Relaxed structures from a DFT study of Ge on Si's site at the threading edge (a-type) dislocation in SiC (P63mc)

They can include metastable forms and reference structures, such as a clean host or a free molecule. Learned potentials proposed many of the starting structures, and made any amorphous part.

The defect in the dipole's cell (C240GeSi239, charge +2, net moment 2 μB), relaxed in r2SCAN:
480
Lattice="13.9724 -16.1839 0.0157 16.7774 16.1839 -0.0009 0 0 10.0766" pbc="T T T"
Si 3.012 -3.263 0.004
Si 11.859 -3.206 0.008
Si 9.959 -0.532 0.006
Si 12.967 -0.449 0.006
Si 16.018 -0.384 0.01
Si 7.633 2.069 0.016
Si 10.848 2.239 0.004
Si 9.001 4.904 0.004
Si 12.126 4.998 0.003
Si 4.821 -0.755 0.06
Si 19.165 -0.257 0.061
C 5.97 -3.465 1.842
C 7.387 -1.008 1.787
C 19.721 2.586 1.849
C 14.821 -13.956 1.9
C 10.424 -11.252 1.888
C 13.488 -11.272 1.898
C 16.611 -11.297 1.909
C 8.996 -8.6 1.88
C 12.038 -8.611 1.891
C 15.113 -8.584 1.902
C 18.231 -8.574 1.91
C 21.335 -8.551 1.912
C 7.484 -6.015 1.871
C 10.513 -5.982 1.882
C 13.533 -5.906 1.896
C 16.621 -5.845 1.903
C 19.764 -5.787 1.893
C 22.895 -5.745 1.908
C 8.935 -3.415 1.869
C 3.041 -3.238 1.888
C 11.859 -3.227 1.897
C 14.882 -3.165 1.9
C 24.628 -3.073 1.904
C 17.958 -3.026 1.881
C 21.444 -2.875 1.871
C 4.729 -0.619 1.931
C 1.853 -0.481 1.874
C 10.055 -0.54 1.897
C 12.982 -0.456 1.891
C 15.982 -0.383 1.899
C 26.53 -0.411 1.9
C 29.595 -0.441 1.898
C 23.431 -0.298 1.902
C 18.962 -0.139 1.891
C 7.471 1.953 1.906
C 4.033 2.145 1.893
C 10.778 2.212 1.896
C 13.879 2.301 1.887
C 25.49 2.306 1.881
C 28.506 2.252 1.892
C 16.852 2.401 1.869
C 22.593 2.481 1.855
C 5.812 4.798 1.898
C 8.961 4.854 1.905
C 12.097 4.974 1.896
C 15.156 5.04 1.885
C 24.192 5.024 1.875
C 18.152 5.114 1.875
C 21.179 5.132 1.878
C 22.722 7.645 1.875
C 10.462 7.667 1.896
C 13.562 7.7 1.889
C 16.613 7.724 1.883
C 19.653 7.696 1.878
C 21.206 10.223 1.87
C 18.185 10.342 1.882
C 12.056 10.387 1.889
C 15.141 10.381 1.886
C 16.827 13.037 1.886
C 13.771 13.064 1.887
Si 13.197 -14.856 2.53
Si 11.915 -12.16 2.526
Si 15.003 -12.175 2.528
Si 10.499 -9.494 2.524
Si 13.563 -9.494 2.527
Si 16.661 -9.485 2.529
Si 19.789 -9.513 2.531
Si 9.003 -6.868 2.52
Si 5.948 -6.824 2.519
Si 12.037 -6.849 2.524
Si 15.095 -6.786 2.528
Si 18.212 -6.726 2.53
Si 21.331 -6.69 2.532
Si 7.463 -4.306 2.512
Si 4.452 -4.245 2.512
Si 10.449 -4.244 2.519
Si 13.415 -4.124 2.526
Si 16.496 -4.037 2.527
Si 26.149 -4.007 2.533
Si 22.988 -3.914 2.535
Ge 19.724 -3.833 2.532
Si 5.979 -1.768 2.518
Si 8.824 -1.699 2.523
Si 3.215 -1.474 2.538
Si 11.595 -1.443 2.528
Si 14.566 -1.379 2.518
Si 17.655 -1.254 2.507
Si 24.917 -1.302 2.538
Si 28.007 -1.347 2.532
Si 5.509 1.096 2.511
Si 9.317 1.168 2.522
Si 2.327 1.274 2.513
Si 12.444 1.317 2.518
Si 15.47 1.395 2.512
Si 26.924 1.36 2.528
Si 18.392 1.536 2.49
Si 23.94 1.457 2.53
Si 4.177 3.948 2.51
Si 7.402 3.86 2.514
Si 10.591 4.015 2.516
Si 13.68 4.094 2.518
Si 25.649 4.074 2.522
Si 16.696 4.166 2.512
Si 22.657 4.229 2.525
Si 19.673 4.297 2.523
Si 8.922 6.71 2.52
Si 12.034 6.78 2.52
Si 15.101 6.815 2.519
Si 18.128 6.849 2.52
Si 21.181 6.848 2.522
Si 24.231 6.76 2.52
Si 19.668 9.42 2.519
Si 10.479 9.496 2.519
Si 13.59 9.486 2.519
Si 16.645 9.479 2.52
Si 18.279 12.092 2.521
Si 15.265 12.15 2.519
Si 17.07 14.808 2.517
Si 21.84 -1.156 2.6
Si 21.117 1.782 2.622
C 5.975 -1.837 4.325
C 13.254 -14.863 4.427
C 11.939 -12.169 4.421
C 15.029 -12.182 4.427
C 10.506 -9.502 4.414
C 13.573 -9.5 4.422
C 16.672 -9.488 4.431
C 19.791 -9.523 4.439
C 9.004 -6.875 4.403
C 12.034 -6.856 4.415
C 5.944 -6.831 4.398
C 15.092 -6.792 4.427
C 18.219 -6.714 4.438
C 21.328 -6.684 4.441
C 4.449 -4.27 4.381
C 7.46 -4.326 4.386
C 10.432 -4.252 4.4
C 13.396 -4.138 4.42
C 16.494 -4.045 4.433
C 26.166 -4.014 4.434
C 22.974 -3.923 4.448
C 8.78 -1.717 4.394
C 3.253 -1.507 4.409
C 11.538 -1.473 4.418
C 14.503 -1.406 4.414
C 28.065 -1.358 4.425
C 17.591 -1.315 4.4
C 24.982 -1.306 4.423
C 21.956 -1.233 4.408
C 5.593 1.091 4.429
C 9.26 1.167 4.431
C 2.391 1.271 4.42
C 12.383 1.305 4.423
C 26.976 1.348 4.42
C 15.408 1.381 4.417
C 23.988 1.429 4.41
C 18.312 1.561 4.402
C 21.145 1.645 4.386
C 4.196 3.938 4.418
C 7.402 3.855 4.421
C 10.576 4.003 4.42
C 13.659 4.077 4.418
C 25.664 4.061 4.415
C 16.676 4.157 4.41
C 22.669 4.208 4.401
C 19.666 4.258 4.401
C 8.92 6.703 4.422
C 12.029 6.769 4.42
C 15.097 6.804 4.413
C 18.126 6.834 4.403
C 21.177 6.833 4.398
C 24.235 6.755 4.404
C 19.667 9.407 4.397
C 10.482 9.488 4.424
C 13.597 9.478 4.416
C 16.652 9.468 4.407
C 15.29 12.14 4.41
C 18.296 12.077 4.4
C 17.124 14.795 4.412
C 19.73 -3.823 4.513
Si 10.44 -11.261 5.045
Si 13.504 -11.279 5.046
Si 16.621 -11.303 5.046
Si 9 -8.607 5.042
Si 12.041 -8.619 5.045
Si 15.114 -8.593 5.047
Si 18.233 -8.574 5.049
Si 7.481 -6.036 5.038
Si 10.504 -5.993 5.042
Si 13.522 -5.92 5.046
Si 16.61 -5.856 5.05
Si 5.958 -3.518 5.037
Si 8.915 -3.446 5.043
Si 3.054 -3.269 5.033
Si 11.832 -3.251 5.045
Si 14.855 -3.183 5.047
Si 4.803 -0.673 5.01
Si 26.609 -0.419 5.048
Si 23.532 -0.314 5.038
Si 7.48 2.015 5.049
Si 4.069 2.136 5.042
Si 10.749 2.209 5.048
Si 28.548 2.243 5.049
Si 13.832 2.292 5.047
Si 22.615 2.461 5.04
Si 5.808 4.806 5.037
Si 8.965 4.86 5.033
Si 12.088 4.966 5.039
Si 15.141 5.035 5.041
Si 24.202 5.02 5.043
Si 18.15 5.1 5.043
Si 21.179 5.111 5.034
Si 22.718 7.634 5.039
Si 10.468 7.66 5.037
Si 13.564 7.694 5.039
Si 16.615 7.714 5.039
Si 19.651 7.684 5.037
Si 21.2 10.203 5.037
Si 18.192 10.328 5.035
Si 12.072 10.381 5.039
Si 15.156 10.372 5.038
Si 16.856 13.026 5.037
Si 13.806 13.057 5.036
Si 14.86 -13.964 5.052
Si 21.331 -8.554 5.052
Si 22.905 -5.763 5.056
Si 19.762 -5.743 5.063
Si 17.992 -3.075 5.07
Si 24.657 -3.076 5.054
Si 21.411 -2.934 5.095
Si 7.307 -1.078 5.129
Si 9.978 -0.566 5.064
Si 1.916 -0.495 5.058
Si 12.901 -0.47 5.053
Si 29.66 -0.45 5.054
Si 15.854 -0.375 5.055
Si 18.623 -0.067 5.134
Si 25.53 2.295 5.05
Si 16.792 2.413 5.057
Si 19.732 2.528 5.051
C 14.858 -13.963 6.944
C 13.5 -11.27 6.936
C 16.62 -11.303 6.94
C 10.437 -11.248 6.93
C 9.004 -8.581 6.921
C 12.04 -8.599 6.93
C 15.114 -8.585 6.939
C 18.233 -8.578 6.947
C 21.333 -8.552 6.95
C 7.486 -6.001 6.911
C 10.501 -5.953 6.922
C 13.524 -5.899 6.935
C 16.616 -5.849 6.946
C 5.952 -3.499 6.894
C 8.884 -3.362 6.903
C 3.046 -3.271 6.903
C 11.82 -3.223 6.927
C 14.862 -3.165 6.935
C 24.605 -3.063 6.947
C 5.144 -0.777 6.877
C 6.782 -0.81 6.891
C 9.812 -0.555 6.936
C 2.041 -0.503 6.94
C 12.87 -0.467 6.936
C 15.904 -0.405 6.931
C 26.604 -0.418 6.937
C 29.682 -0.449 6.942
C 18.938 -0.308 6.903
C 23.558 -0.332 6.912
C 4.092 2.123 6.938
C 7.579 2.084 6.94
C 10.791 2.226 6.942
C 28.539 2.248 6.937
C 13.871 2.297 6.936
C 25.518 2.303 6.933
C 16.86 2.373 6.935
C 22.629 2.545 6.897
C 19.74 2.576 6.906
C 5.825 4.794 6.937
C 8.989 4.895 6.928
C 12.106 4.986 6.931
C 15.162 5.038 6.928
C 18.158 5.12 6.918
C 24.205 5.054 6.919
C 21.18 5.172 6.9
C 10.467 7.682 6.933
C 13.566 7.707 6.929
C 16.615 7.73 6.921
C 19.647 7.712 6.912
C 22.722 7.67 6.913
C 21.197 10.226 6.909
C 18.185 10.343 6.915
C 12.055 10.398 6.932
C 15.149 10.387 6.924
C 16.852 13.037 6.919
C 13.784 13.067 6.924
C 19.754 -5.746 6.958
C 22.881 -5.733 6.955
C 17.999 -3.068 6.958
C 21.318 -2.867 6.98
Si 7.352 -2.573 7.547
Si 4.584 -2.486 7.543
Si 22.332 0.846 7.539
Si 16.504 -13.102 7.574
Si 13.349 -13.045 7.569
Si 11.986 -10.369 7.565
Si 15.074 -10.385 7.568
Si 18.221 -10.431 7.57
Si 8.963 -10.315 7.564
Si 7.489 -7.716 7.559
Si 10.523 -7.71 7.563
Si 13.566 -7.691 7.566
Si 16.66 -7.672 7.569
Si 19.775 -7.619 7.571
Si 22.876 -7.589 7.574
Si 5.958 -5.185 7.556
Si 8.969 -5.11 7.561
Si 11.971 -5.01 7.563
Si 15.025 -4.967 7.566
Si 18.133 -4.891 7.572
Si 24.493 -4.864 7.57
Si 21.314 -4.779 7.579
Si 10.255 -2.337 7.561
Si 13.26 -2.259 7.563
Si 16.325 -2.198 7.567
Si 26.263 -2.19 7.567
Si 19.513 -2.076 7.567
Si 23.089 -2.076 7.569
Si 3.754 0.347 7.566
Si 8.107 0.337 7.569
Si 0.559 0.45 7.56
Si 11.237 0.451 7.571
Si 14.285 0.521 7.573
Si 25.165 0.54 7.567
Si 28.212 0.481 7.571
Si 17.272 0.618 7.589
Si 20.117 0.899 7.554
Si 5.827 2.927 7.573
Si 9.119 3.09 7.563
Si 12.274 3.197 7.565
Si 27.072 3.174 7.568
Si 15.312 3.268 7.57
Si 24.13 3.325 7.56
Si 18.251 3.395 7.564
Si 21.196 3.481 7.55
Si 7.384 5.771 7.557
Si 10.516 5.861 7.559
Si 13.611 5.923 7.56
Si 16.641 5.98 7.56
Si 19.659 5.998 7.559
Si 22.714 5.957 7.56
Si 21.189 8.513 7.557
Si 12.02 8.598 7.558
Si 15.098 8.617 7.558
Si 18.143 8.599 7.556
Si 19.73 11.165 7.554
Si 13.637 11.288 7.556
Si 16.706 11.267 7.555
Si 18.425 13.907 7.555
Si 15.384 13.963 7.554
C 8.95 -10.31 9.445
C 7.491 -7.7 9.438
C 10.523 -7.701 9.449
C 5.962 -5.153 9.429
C 8.986 -5.091 9.441
C 4.53 -2.466 9.432
C 7.41 -2.541 9.399
C 3.57 0.377 9.436
C 8.303 0.368 9.422
C 20.407 0.891 9.435
C 22.039 0.855 9.43
C 15.359 3.279 9.45
C 24.094 3.325 9.432
C 18.293 3.394 9.429
C 21.198 3.528 9.416
C 16.653 5.984 9.445
C 19.662 6.015 9.438
C 22.717 5.974 9.436
C 21.194 8.526 9.438
C 18.14 8.608 9.444
C 19.718 11.175 9.445
C 16.689 11.278 9.449
C 18.378 13.921 9.446
C 15.336 13.971 9.449
C 14.435 -15.721 9.461
C 16.475 -13.092 9.474
C 13.311 -13.036 9.463
C 11.972 -10.361 9.457
C 15.064 -10.378 9.468
C 18.223 -10.435 9.477
C 13.567 -7.678 9.462
C 16.665 -7.664 9.471
C 19.775 -7.609 9.473
C 22.874 -7.582 9.478
C 11.986 -4.99 9.458
C 15.044 -4.95 9.464
C 18.149 -4.873 9.474
C 24.477 -4.856 9.471
C 21.314 -4.771 9.483
C 10.302 -2.31 9.452
C 13.311 -2.239 9.459
C 16.377 -2.176 9.461
C 26.213 -2.184 9.467
C 19.574 -2.055 9.486
C 23.036 -2.078 9.467
C 11.348 0.472 9.453
C 14.391 0.534 9.459
C 28.126 0.49 9.463
C 17.444 0.613 9.455
C 25.031 0.55 9.463
C 5.832 2.878 9.473
C 9.146 3.094 9.475
C 12.315 3.209 9.461
C 27.031 3.185 9.452
C 7.385 5.77 9.465
C 10.523 5.867 9.464
C 13.624 5.931 9.454
C 12.016 8.604 9.457
C 15.095 8.623 9.45
C 13.617 11.296 9.452
Si 14.801 -13.957 10.087
Si 13.477 -11.262 10.085
Si 16.6 -11.294 10.089
Si 10.416 -11.238 10.082
Si 8.997 -8.576 10.079
Si 12.034 -8.593 10.082
Si 15.109 -8.577 10.085
Si 18.231 -8.574 10.087
Si 21.332 -8.545 10.089
Si 7.486 -5.983 10.075
Si 10.51 -5.95 10.078
Si 13.535 -5.888 10.083
Si 16.624 -5.838 10.085
Si 19.754 -5.753 10.081
Si 22.885 -5.735 10.085
Si 5.955 -3.441 10.053
Si 8.916 -3.353 10.069
Si 14.898 -3.149 10.083
Si 24.584 -3.05 10.081
Si 18.026 -3.045 10.072
Si 21.335 -2.898 10.057
Si 7.119 -0.836 10.076
Si 1.904 -0.492 10.066
Si 26.503 -0.405 10.086
Si 29.595 -0.44 10.088
Si 23.348 -0.289 10.087
Si 4.026 2.124 10.074
Si 13.931 2.313 10.079
Si 25.463 2.316 10.078
Si 28.485 2.257 10.084
Si 16.927 2.387 10.07
Si 22.566 2.533 10.059
Si 19.814 2.571 10.06
Si 5.823 4.794 10.073
Si 15.183 5.052 10.077
Si 18.182 5.126 10.075
Si 24.185 5.053 10.075
Si 21.184 5.194 10.082
Si 10.473 7.688 10.076
Si 13.57 7.716 10.076
Si 16.619 7.736 10.077
Si 19.651 7.727 10.078
Si 22.726 7.681 10.076
Si 21.201 10.245 10.074
Si 18.174 10.349 10.077
Si 12.048 10.406 10.073
Si 15.137 10.395 10.075
Si 16.814 13.048 10.076
Si 13.751 13.078 10.073

The defect in the dipole's cell (C240GeSi239), relaxed in r2SCAN:
480
Lattice="13.9724 -16.1839 0.0157 16.7774 16.1839 -0.0009 0 0 10.0766" pbc="T T T"
Si 3.006 -3.271 0.006
Si 8.904 -3.332 0.008
Si 11.855 -3.2 0.007
Si 9.949 -0.526 0.006
Si 16.026 -0.388 0.007
Si 26.491 -0.404 0.013
Si 23.336 -0.286 0.019
Si 4.047 2.108 0.01
Si 7.65 2.096 0.022
Si 9.011 4.909 0.001
Si 21.186 5.197 0.007
Si 16.807 13.045 0
Si 4.806 -0.774 0.076
Si 7.113 -0.804 0.111
Si 19.171 -0.257 0.06
C 5.957 -3.473 1.849
C 22.607 2.512 1.848
C 19.715 2.604 1.837
C 14.841 -13.967 1.899
C 13.496 -11.276 1.897
C 16.628 -11.314 1.907
C 10.43 -11.248 1.889
C 9.002 -8.59 1.882
C 12.04 -8.605 1.892
C 15.118 -8.59 1.9
C 18.233 -8.572 1.906
C 21.332 -8.548 1.909
C 7.485 -6.009 1.876
C 10.506 -5.962 1.886
C 13.532 -5.906 1.894
C 16.619 -5.848 1.898
C 22.896 -5.766 1.907
C 19.754 -5.744 1.911
C 8.909 -3.366 1.884
C 3.021 -3.265 1.887
C 11.855 -3.225 1.895
C 14.889 -3.168 1.897
C 18.021 -3.062 1.902
C 24.598 -3.077 1.909
C 21.354 -3.007 1.88
C 7.299 -0.762 1.936
C 4.676 -0.682 1.926
C 1.833 -0.494 1.875
C 10.036 -0.547 1.885
C 12.975 -0.459 1.89
C 15.988 -0.396 1.895
C 26.52 -0.412 1.902
C 29.584 -0.445 1.898
C 23.451 -0.274 1.888
C 18.972 -0.142 1.886
C 4.104 2.097 1.896
C 7.507 2.056 1.903
C 10.78 2.211 1.893
C 13.886 2.295 1.883
C 25.492 2.314 1.881
C 28.511 2.251 1.892
C 16.86 2.396 1.865
C 5.82 4.812 1.893
C 8.979 4.882 1.901
C 12.105 4.971 1.891
C 15.158 5.036 1.882
C 24.201 5.039 1.875
C 18.148 5.121 1.872
C 21.181 5.142 1.88
C 10.47 7.667 1.892
C 13.562 7.698 1.887
C 16.607 7.723 1.881
C 19.649 7.696 1.879
C 22.725 7.652 1.877
C 21.199 10.217 1.874
C 18.174 10.333 1.883
C 12.051 10.387 1.889
C 15.133 10.38 1.885
C 16.813 13.032 1.887
C 13.756 13.063 1.888
Si 13.206 -14.861 2.527
Si 11.919 -12.161 2.525
Si 15.017 -12.185 2.523
Si 10.501 -9.49 2.524
Si 13.566 -9.495 2.525
Si 16.67 -9.497 2.526
Si 19.789 -9.514 2.526
Si 9.003 -6.857 2.523
Si 5.947 -6.817 2.522
Si 12.031 -6.838 2.524
Si 15.095 -6.788 2.524
Si 18.212 -6.722 2.527
Si 21.324 -6.688 2.531
Si 7.455 -4.294 2.515
Si 4.448 -4.249 2.515
Si 10.423 -4.213 2.521
Si 13.413 -4.12 2.523
Si 16.51 -4.038 2.524
Si 26.128 -4.005 2.535
Si 19.713 -3.873 2.538
Si 22.954 -3.94 2.547
Si 5.978 -1.773 2.511
Si 8.73 -1.622 2.52
Si 3.189 -1.504 2.533
Si 11.574 -1.44 2.52
Si 14.565 -1.379 2.514
Si 17.68 -1.265 2.503
Si 24.885 -1.3 2.544
Si 27.992 -1.346 2.533
Si 5.71 0.976 2.471
Si 9.287 1.174 2.505
Si 2.367 1.254 2.505
Si 12.444 1.317 2.512
Si 15.48 1.386 2.508
Si 26.919 1.359 2.527
Si 18.408 1.529 2.485
Si 23.932 1.463 2.531
Si 4.209 3.912 2.501
Si 7.421 3.892 2.5
Si 10.595 4.015 2.51
Si 13.684 4.087 2.513
Si 25.651 4.078 2.522
Si 16.7 4.16 2.509
Si 22.667 4.247 2.529
Si 19.668 4.308 2.524
Si 8.93 6.718 2.516
Si 12.036 6.775 2.517
Si 15.1 6.811 2.517
Si 24.237 6.771 2.522
Si 18.123 6.851 2.519
Si 21.181 6.854 2.523
Si 19.663 9.419 2.521
Si 10.478 9.488 2.518
Si 13.583 9.486 2.518
Si 16.636 9.476 2.519
Si 18.264 12.081 2.521
Si 15.251 12.15 2.519
Si 17.057 14.806 2.516
Ge 21.716 -1.174 2.644
Si 21.126 1.874 2.644
C 5.957 -1.862 4.327
C 13.256 -14.866 4.426
C 11.941 -12.17 4.42
C 15.035 -12.188 4.423
C 10.508 -9.5 4.415
C 13.574 -9.501 4.421
C 16.676 -9.498 4.428
C 19.792 -9.526 4.434
C 9.005 -6.868 4.406
C 12.03 -6.85 4.415
C 5.944 -6.827 4.402
C 15.091 -6.795 4.425
C 18.215 -6.723 4.434
C 21.326 -6.697 4.438
C 4.442 -4.277 4.387
C 7.456 -4.325 4.391
C 10.419 -4.238 4.405
C 13.392 -4.135 4.418
C 16.493 -4.046 4.429
C 26.155 -4.015 4.436
C 19.727 -3.843 4.444
C 8.755 -1.699 4.401
C 3.232 -1.526 4.408
C 11.53 -1.467 4.414
C 14.509 -1.405 4.411
C 28.05 -1.358 4.426
C 17.607 -1.309 4.398
C 24.953 -1.305 4.429
C 5.656 1.056 4.415
C 9.262 1.174 4.422
C 2.406 1.258 4.416
C 12.39 1.306 4.418
C 26.971 1.347 4.42
C 15.419 1.375 4.411
C 23.972 1.427 4.412
C 18.33 1.556 4.396
C 21.141 1.717 4.37
C 4.213 3.921 4.411
C 7.412 3.865 4.415
C 10.581 4.004 4.415
C 13.664 4.072 4.413
C 25.664 4.063 4.416
C 16.68 4.153 4.407
C 22.681 4.234 4.404
C 19.654 4.289 4.401
C 8.923 6.704 4.419
C 12.033 6.761 4.416
C 15.095 6.801 4.411
C 18.118 6.844 4.402
C 21.177 6.845 4.399
C 24.241 6.769 4.406
C 19.661 9.407 4.399
C 10.487 9.471 4.422
C 13.593 9.476 4.415
C 16.643 9.469 4.407
C 15.278 12.14 4.411
C 18.283 12.071 4.401
C 17.111 14.79 4.412
C 22.973 -3.969 4.455
C 21.881 -1.243 4.489
Si 14.873 -13.973 5.047
Si 10.441 -11.261 5.045
Si 13.509 -11.284 5.044
Si 16.634 -11.318 5.04
Si 9.004 -8.598 5.043
Si 12.042 -8.615 5.044
Si 15.118 -8.597 5.043
Si 18.235 -8.579 5.045
Si 21.332 -8.557 5.047
Si 7.481 -6.028 5.042
Si 10.5 -5.979 5.043
Si 13.521 -5.917 5.043
Si 16.611 -5.856 5.045
Si 19.762 -5.744 5.045
Si 5.953 -3.519 5.046
Si 8.897 -3.421 5.048
Si 3.045 -3.28 5.035
Si 11.825 -3.243 5.042
Si 14.856 -3.182 5.042
Si 18.005 -3.078 5.048
Si 4.79 -0.7 5.002
Si 12.901 -0.471 5.046
Si 15.88 -0.385 5.045
Si 26.585 -0.423 5.045
Si 23.463 -0.336 5.036
Si 7.496 2.014 5.039
Si 4.105 2.11 5.022
Si 10.752 2.206 5.038
Si 28.546 2.239 5.047
Si 13.842 2.284 5.041
Si 25.517 2.289 5.048
Si 16.808 2.401 5.049
Si 22.608 2.48 5.031
Si 19.736 2.555 5.036
Si 5.818 4.801 5.03
Si 8.969 4.861 5.027
Si 12.093 4.959 5.034
Si 15.145 5.028 5.037
Si 24.208 5.034 5.044
Si 18.144 5.112 5.042
Si 21.179 5.121 5.031
Si 22.721 7.64 5.04
Si 10.472 7.653 5.034
Si 13.563 7.69 5.036
Si 16.609 7.717 5.038
Si 19.648 7.687 5.038
Si 21.197 10.203 5.04
Si 18.184 10.325 5.036
Si 12.065 10.379 5.037
Si 15.148 10.373 5.037
Si 16.846 13.023 5.036
Si 13.792 13.057 5.035
Si 22.91 -5.78 5.053
Si 24.633 -3.082 5.051
Si 21.425 -2.938 5.075
Si 7.269 -1.021 5.097
Si 9.963 -0.563 5.063
Si 1.91 -0.503 5.057
Si 29.649 -0.453 5.053
Si 18.712 -0.084 5.103
C 14.863 -13.968 6.941
C 13.503 -11.272 6.934
C 16.626 -11.31 6.936
C 10.44 -11.246 6.93
C 9.008 -8.575 6.923
C 12.041 -8.596 6.93
C 15.117 -8.588 6.936
C 18.234 -8.581 6.944
C 21.334 -8.555 6.947
C 7.486 -5.996 6.916
C 10.497 -5.945 6.925
C 13.524 -5.898 6.933
C 16.616 -5.851 6.942
C 19.752 -5.751 6.945
C 5.953 -3.498 6.907
C 3.039 -3.278 6.904
C 8.872 -3.35 6.914
C 11.818 -3.219 6.926
C 14.865 -3.166 6.933
C 18.008 -3.073 6.943
C 5.131 -0.784 6.875
C 6.772 -0.808 6.888
C 2.033 -0.509 6.939
C 9.808 -0.55 6.94
C 12.873 -0.467 6.932
C 29.674 -0.451 6.941
C 15.913 -0.411 6.926
C 26.596 -0.42 6.936
C 18.946 -0.308 6.897
C 23.552 -0.336 6.92
C 4.105 2.113 6.926
C 7.585 2.087 6.936
C 10.797 2.227 6.933
C 28.539 2.247 6.936
C 13.878 2.293 6.931
C 25.518 2.303 6.932
C 16.866 2.369 6.928
C 19.741 2.586 6.898
C 22.632 2.554 6.894
C 5.83 4.793 6.932
C 8.995 4.896 6.923
C 12.111 4.982 6.926
C 15.164 5.034 6.924
C 18.156 5.124 6.917
C 24.21 5.062 6.921
C 21.182 5.179 6.9
C 10.471 7.676 6.93
C 13.566 7.704 6.927
C 16.611 7.73 6.92
C 19.646 7.714 6.913
C 22.725 7.674 6.915
C 21.196 10.226 6.912
C 18.18 10.34 6.916
C 12.052 10.395 6.931
C 15.143 10.387 6.924
C 16.844 13.034 6.92
C 13.774 13.067 6.925
C 22.882 -5.749 6.953
C 24.593 -3.067 6.95
C 21.313 -2.895 6.975
Si 4.578 -2.492 7.546
Si 20.121 0.904 7.544
Si 22.333 0.852 7.537
Si 21.197 3.485 7.547
Si 16.518 -13.113 7.569
Si 13.353 -13.05 7.567
Si 11.99 -10.369 7.564
Si 15.081 -10.392 7.564
Si 18.227 -10.435 7.566
Si 8.967 -10.31 7.565
Si 7.491 -7.71 7.562
Si 10.524 -7.701 7.564
Si 13.568 -7.691 7.564
Si 16.663 -7.674 7.565
Si 19.777 -7.618 7.566
Si 5.957 -5.181 7.563
Si 8.964 -5.095 7.567
Si 11.97 -5.004 7.562
Si 15.026 -4.967 7.563
Si 18.138 -4.892 7.564
Si 24.485 -4.867 7.569
Si 21.314 -4.789 7.572
Si 7.342 -2.546 7.569
Si 10.248 -2.331 7.563
Si 13.26 -2.258 7.561
Si 16.336 -2.202 7.561
Si 26.248 -2.192 7.568
Si 19.525 -2.081 7.556
Si 23.07 -2.082 7.574
Si 3.754 0.34 7.566
Si 8.089 0.336 7.586
Si 0.556 0.445 7.56
Si 11.234 0.451 7.568
Si 14.293 0.514 7.567
Si 25.154 0.537 7.566
Si 28.203 0.478 7.569
Si 17.287 0.609 7.577
Si 5.838 2.924 7.569
Si 9.126 3.09 7.557
Si 12.279 3.191 7.56
Si 27.071 3.173 7.566
Si 15.319 3.261 7.564
Si 24.131 3.329 7.558
Si 18.254 3.395 7.558
Si 7.388 5.769 7.553
Si 10.521 5.858 7.554
Si 13.613 5.919 7.557
Si 16.64 5.98 7.559
Si 19.659 5.999 7.558
Si 22.716 5.961 7.56
Si 21.189 8.514 7.559
Si 8.905 8.589 7.556
Si 12.019 8.596 7.556
Si 15.095 8.617 7.557
Si 18.141 8.598 7.557
Si 19.726 11.162 7.556
Si 13.63 11.288 7.555
Si 16.7 11.266 7.555
Si 18.42 13.903 7.555
Si 15.375 13.961 7.554
C 8.955 -10.304 9.446
C 7.493 -7.694 9.442
C 5.961 -5.15 9.434
C 8.981 -5.077 9.449
C 4.521 -2.478 9.429
C 7.4 -2.504 9.434
C 3.565 0.367 9.435
C 8.288 0.374 9.441
C 11.347 0.473 9.449
C 17.448 0.61 9.446
C 20.408 0.896 9.429
C 22.039 0.865 9.429
C 15.364 3.275 9.445
C 24.098 3.333 9.43
C 18.292 3.396 9.423
C 21.2 3.535 9.413
C 16.652 5.984 9.442
C 19.662 6.016 9.437
C 22.72 5.979 9.438
C 21.194 8.526 9.44
C 15.093 8.623 9.449
C 18.137 8.605 9.444
C 19.713 11.168 9.445
C 16.684 11.275 9.449
C 18.37 13.914 9.446
C 15.327 13.968 9.449
C 14.43 -15.726 9.46
C 16.489 -13.103 9.472
C 13.317 -13.039 9.462
C 11.977 -10.359 9.457
C 15.071 -10.383 9.466
C 18.228 -10.436 9.473
C 10.525 -7.692 9.451
C 13.57 -7.679 9.46
C 16.667 -7.666 9.467
C 19.775 -7.609 9.473
C 22.877 -7.591 9.475
C 11.987 -4.987 9.457
C 15.044 -4.952 9.461
C 18.15 -4.878 9.467
C 24.47 -4.86 9.471
C 21.311 -4.792 9.473
C 10.3 -2.306 9.452
C 13.312 -2.24 9.457
C 16.387 -2.184 9.462
C 26.2 -2.185 9.469
C 19.576 -2.06 9.479
C 23.015 -2.085 9.481
C 14.393 0.53 9.455
C 28.12 0.489 9.462
C 25.028 0.554 9.46
C 5.843 2.883 9.466
C 9.16 3.106 9.465
C 12.322 3.207 9.456
C 27.034 3.187 9.452
C 7.39 5.77 9.46
C 10.533 5.868 9.458
C 13.627 5.929 9.451
C 12.017 8.604 9.454
C 13.611 11.296 9.451
Si 14.811 -13.963 10.086
Si 13.482 -11.265 10.084
Si 16.61 -11.306 10.086
Si 10.419 -11.236 10.082
Si 8.999 -8.569 10.081
Si 12.036 -8.589 10.082
Si 15.113 -8.581 10.083
Si 18.233 -8.577 10.084
Si 21.333 -8.548 10.087
Si 7.485 -5.975 10.081
Si 10.505 -5.938 10.082
Si 13.534 -5.886 10.081
Si 16.626 -5.84 10.08
Si 19.753 -5.752 10.086
Si 22.881 -5.745 10.085
Si 5.954 -3.434 10.064
Si 14.901 -3.148 10.08
Si 18.042 -3.053 10.079
Si 24.564 -3.052 10.089
Si 21.313 -2.927 10.068
Si 1.901 -0.497 10.069
Si 12.965 -0.448 10.081
Si 29.589 -0.441 10.088
Si 10.853 2.239 10.079
Si 13.937 2.308 10.075
Si 25.462 2.318 10.078
Si 28.486 2.255 10.083
Si 16.933 2.382 10.066
Si 22.569 2.541 10.059
Si 19.815 2.574 10.055
Si 5.83 4.791 10.07
Si 12.131 4.994 10.075
Si 15.185 5.047 10.074
Si 18.181 5.126 10.072
Si 24.19 5.059 10.075
Si 10.476 7.685 10.073
Si 13.569 7.714 10.074
Si 16.616 7.734 10.076
Si 19.65 7.727 10.079
Si 22.728 7.685 10.079
Si 21.2 10.246 10.078
Si 18.169 10.345 10.078
Si 12.042 10.406 10.073
Si 15.131 10.395 10.075
Si 13.739 13.079 10.074
